Calculated properties

* HfZrSr2O6 [P4/mcc]: DFT-PBEsol energy difference ΔE with respect to the I4/m ordered configuration 0.090 meV/atom
* TiHfSr2O6 [P4/mcc]: PBE+U (remark: doubtful: it includes the strain energy of another functional's geometry) energy difference ΔE with respect to the I4/m ordered configuration 7.096 meV/atom
* Ba2ZrSnO6 [P4/mmm], P4/mmm order with 67% unlike pairs: SCAN (remark: doubtful: it includes the strain energy of another functional's geometry) energy difference ΔE with respect to the I4/m ordered configuration 7.620 meV/atom